DFT results

At the GW (G₀W₀@r2SCAN) level, a sheet of BiScTe₃ (R3m, #160) (number of layers: 2) (remark: doubtful) shows a calculated VBM–CBM gap of 0.38 eV.